{"formula": "amorphous In-Ga-Zn oxide (In:Ga:Zn = 1:2:1)", "case": "Ga atom (neighbours O at 1.82, 1.83 and 1.87 Å; H at 1.65 Å; nearest metal Ga at 3.07 Å; 1.65 Å from the defect) at interstitial H (charge -1; as H on metal; nearest metals Ga at 1.7 Å, In at 2.1 Å, Zn at 3.5 Å, Ga at 3.6 Å and Ga at 3.8 Å)", "xc": "HSE06 on r2SCAN geometries", "remark": "such values missed their lab check; a learned potential made the glass; usually not the lowest form at this charge; includes a lasting rearrangement of the glass", "C_Q(⁷¹Ga) [MHz]": 4.1, "EFG asymmetry parameter η": 0.43}
{"formula": "Ge(111) with a monolayer of H (one on each outermost Ge atom)", "case": "etch step (*Ge)GeF3 → *GeF + GeF2(g) (GeF2 leaving), periodic slab with a lateral area of 1.25 nm²", "xc": "HSE06-D3(BJ)//r2SCAN+rVV10 with a ωB97M-V cluster correction", "remark": "r2SCAN+rVV10 missed its lab check on desorption", "ΔEr (final state: separated products) [eV]": 1.04}
{"formula": "beta-trisilicon tetranitride", "sg": "P63/m, no. 176", "case": "complex of a substitutional Mg impurity at the Si site and a H interstitial (Mg(Si)–H(i)), μ_tot(q = 0) = 1 μB, μ_tot(q = -1) = 0 μB, q = -1 in a metastable atomic configuration", "xc": "DD-r2SCAN", "mass-weighted structural difference ΔQ = (Σ mi ΔR_i²)^½ between charge states 0 and -1 [amu^½ Å]": 1.06, "largest atomic displacement between the 0 and -1 charge states [angstrom]": 0.10}
{"formula": "H2 adsorbate on the Si-terminated (011) surface of PtSi (axis setting b < a < c) precovered with 15.8 Si atoms per nm²", "case": "simulation cell of 1.58 nm² in the surface plane", "xc": "optB88-vdW//rev-vdW-DF2", "remark": "the same calculation in rev-vdW-DF2 missed its lab check on clean surfaces; the search may have missed a lower arrangement of the layer", "binding energy to the surface (negative if bound) [eV]": -0.09}
{"formula": "bare rutile SnO2(110)", "case": "etch step ClF3(g) → ClF2 (on 1 O) + F (on 1 Sn) (ClF3 breaking its Cl-F bond), 1.29 nm² cell", "xc": "rev-vdW-DF2//r2SCAN+rVV10", "remark": "not checked against measurements; sensitive to the slab's thickness", "initial-state adsorption energy Ead (negative for binding) [eV]": -0.87, "energy of the product state with respect to the non-interacting reactants [eV]": -2.09}
{"formula": "polar orthorhombic (Pca21) Hf0.5Zr0.5O2 with uncompensated vacancies on 3.12% of the O sites", "case": "(001) film at -2% biaxial strain, one quasi-random Hf16Zr16O62 cell", "xc": "r2SCAN+rVV10", "mean Hf charge state from Bader partitioning, positive for electron loss [e]": 2.71, "mean Zr charge state from Bader partitioning, positive for electron loss [e]": 2.55, "mean O charge state from Bader partitioning, positive for electron loss [e]": -1.36}
{"formula": "detachment of the CCHCHCHCH ring from Rh(cyclo[CCHCHCHCH])(C2H4)2* on Rh(100), with the ring and Rh(C2H4)2 both remaining adsorbed", "xc": "RPBE//rev-vdW-DF2", "remark": "this method puts whole depositions too far uphill; an adsorbate's ring lies on the surface, and has nearly left its metal", "reaction energy relative to isolated adsorbed species, without coadsorbate interactions [eV]": 0.04}
{"formula": "reaction Cu(vtms)* → Cu* + vtms* on θ-CuAl2(101)", "case": "vtms: vinyltrimethylsilane, SiC5H12", "xc": "non-spin-polarized r2SCAN+rVV10//rev-vdW-DF2 in VASP", "remark": "the same calculation in rev-vdW-DF2 missed its lab check; these minima needn't be the lowest", "forward barrier height from the neighbouring reactant-side minimum to the transition state [eV]": 0.506, "transition-state energy relative to the local minimum just after it on the reaction path [eV]": 0.222}